Calculated properties

SevenNet-l3i5 (machine-learned potential) gives NaCuF2 [R-3m, #166] a bulk modulus B0 of 39 GPa.
PET-OMAD-S+D3(BJ) (machine-learned potential) gives 2H-SnS2 [P-3m1] an average volume per atom of 21.0 Å³/atom.